Calculated properties

[r²SCAN+rVV10] single Sr atom on suspended single-layer InSe with one V_Se in the top face, at the lowest-energy site (remark: a lower state that displaces an atom of the sheet isn't counted): height above the mid-plane of the sheet = -4.41 Å, Bader charge of Sr = 1.53 e, site-projected moment of Sr (Hirshfeld scheme) = 0.00 μB, M_tot = 0.0 μB, nearest-neighbor Sr–Se distance = 2.87 Å
[r²SCAN+rVV10] single Pb atom on freestanding 1T-HfS2 monolayer with one S vacancy in the top S layer, at the energy maximum along the penetration reaction coordinate: height above the mid-plane of the sheet = -0.82 Å, Bader charge of Pb = 0.13 e, nearest-neighbor Pb–S distance = 2.49 Å, nearest-neighbor Pb–Hf distance = 2.71 Å, distortion energy of the sheet = 4.28 eV